Computed values

compound & symmetry & case & functional & remark & result & experimental value \\
\hline
WO3 & P4/nmm & -1% biaxial strain in the (001) plane & GGA-PBE & - & calculated bandgap energy 0.52 eV & unstrained WO3 (monoclinic I (γ-WO3), P21/c): band gap = 2.71 eV (powder, quasi-cubic crystals, mixed {002}, {200}, {020} facets) \\
PbSnS3 & R3m & - & GGA-PBE & doubtful: it includes the strain energy of another functional's geometry & formation energy -0.39 eV per atom & - \\
Ge2STe & Cm & -1% biaxial strain in the (100) plane & GW (G0W0 from PBE) & - & calculated smallest direct gap 0.550 eV & - \\
ScV2F11 & #140 & - & r²SCAN & - & magnetic moment per atom 0.14 Bohr magnetons per atom & - \\